Calculated properties

r2SCAN+rVV10 predicts that a surface W atom (bonded to O and 10 W, and to Zn of the adsorbate; 1.2 Å below the adsorbate-free surface's top heavy atom; one of 2 alike) beside the adsorbed product of the step ZnEt2 → ZnEt* + Et* on p(2×1)-O/W(110) (0.5 ML, threefold hollow) (surface concentration Γ = 0.88 nm⁻²) (remark: the product may have lower forms) has a d(W–O) of 2.08 angstrom, a W-W bond length (min) of 2.64 angstrom, a longest W–W bond length of 3.22 angstrom and an interatomic distance of the W-Zn bond (substrate to adsorbate) of 2.81 angstrom.